Simulation summary

## Si (Fd-3m), interstitial arsenic atom at the Frank partial dislocation bounding an extrinsic stacking fault, Burgers vector 1/3⟨111⟩, line along ⟨110⟩, fault plane (111), core structure: 5/7 ring, with every atom fourfold, one defect per 15.4 Å of line
HSE06 on r²SCAN geometries results
remark: the same calculation in r2SCAN missed its lab check
E_b to the dislocation (E_b > 0 attractive), E_F at midgap, q_core = +1, q_bulk = 0: 2.80 eV
dislocation binding energy of the defect with charge 0, positive if attractive: 2.66 eV
dislocation binding energy of the defect with charge -1, positive if attractive: 2.63 eV

## GaAs (F-43m), Zn_i at the As core of the vacancy-type Frank partial, partial with b = 1/3⟨111⟩ bounding a (111) stacking fault, ξ ∥ ⟨110⟩, lowest-energy core of those found, 1 defect per 16.0 Å of line length
DFT (r2SCAN) results
remark: this method missed its lab check in Si
dislocation binding energy for a Fermi level 0.09 eV above the valence band maximum, positive if attractive: 1.94 eV
dislocation binding energy for a Fermi level 0.85 eV above the valence band maximum, positive if attractive: 2.67 eV

## SiC (F-43m), Al_Si substitutional defect at a 90° Shockley partial with Si core, Burgers vector 1/6⟨112⟩, line along ⟨110⟩, glide plane (111), core structure: glide set, with the double-period reconstruction, one defect per 12.3 Å of line
DFT (r2SCAN) results
remark: this method missed its lab check in Si
E_b to the dislocation (E_b > 0 attractive), E_F at midgap, q_core = +1, q_bulk = -1: 0.66 eV
dislocation binding energy of the defect with charge -1, positive if attractive: 0.59 eV

## GaP (F-43m), Mg_Ga at the Ga core of the Lomer edge dislocation, Burgers vector 1/2⟨110⟩, line along ⟨110⟩, glide plane (001), core structure: 5/7 ring, one defect per 15.4 Å of line
dielectric-dependent r²SCAN hybrid on r²SCAN geometries results
remark: the same calculation in r2SCAN missed its lab check in Si; includes the potential of a charged line, which depends on the cell; the crystal between the cell's cores is strongly sheared
dislocation binding energy of the defect with charge -1, positive if attractive: 0.49 eV

## Ge (Fd-3m), substitutional As on the Ge site at the Lomer dislocation core, Burgers vector 1/2⟨110⟩, line along ⟨110⟩, glide plane (001), core structure: 5/7 ring, one defect per 16.1 Å of line
dielectric-dependent r²SCAN hybrid on r²SCAN geometries results
remark: the same calculation in r2SCAN missed its lab check in Si; an electronic state is unsure; the crystal between the cell's cores is strongly sheared
dislocation binding energy of the defect with charge +1, positive if attractive: 0.45 eV

## InP (F-43m), S on P's site at the In core of the Lomer edge dislocation, Burgers vector 1/2⟨110⟩, line along ⟨110⟩, glide plane (001), core structure: 5/7 ring, one defect per 16.7 Å of line
HSE06 on r²SCAN geometries results
remark: the same calculation in r2SCAN missed its lab check in Si; includes the potential of a charged line, which depends on the cell; the crystal between the cell's cores is strongly sheared
dislocation binding energy of the defect with charge +1, positive if attractive: 0.88 eV

## GaN (P63mc), Co substituting for Ga at a mixed (a+c) threading dislocation, slip vector 1/3⟨11-23⟩, slip plane (1-100), line sense [0001], minimum-energy core found, single defect in a cell 10.4 Å long along the line
HSE06 on r²SCAN geometries results
remark: the same calculation in r2SCAN missed its lab check in Si; may not be converged with the cell's size
E_b to the dislocation (E_b > 0 attractive), E_F at midgap, q_core = 0, q_bulk = -1: 1.06 eV
dislocation binding energy of the defect with charge +1, positive if attractive: 1.79 eV
dislocation binding energy of the defect with charge 0, positive if attractive: 1.18 eV
dislocation binding energy of the defect with charge -1, positive if attractive: 0.86 eV